Simulation summary

AgAsS4Zn (space group I-4) was studied in r²SCAN (remark: doubtful), where its electron effective mass equals 0.31 electron masses. Cs2TiIBr4Cl (space group I4mm) was studied in r²SCAN (remark: doubtful), where its electron effective mass equals 2.62 electron masses. Within r²SCAN, Pb3ZnS3Se (space group P3m1) is found to have an electron effective mass of 0.54 electron masses. Ga3I3SeTe2Zn3 (space group P31m) was studied in MS-PBEl, where its electron effective mass equals 0.15 electron masses.